Calculated properties

CrB-type NbB(001) surface [Cmcm], 4.7-Å-thick slab by MACE-MPA-0 (machine-learned potential) => E_surf 3.06 J m⁻²
As2 Ga2 In3 P3 [R3m] by DFT-LDA (remark: doubtful: it includes the strain energy of another functional's geometry) => ΔE_f -0.24 eV/atom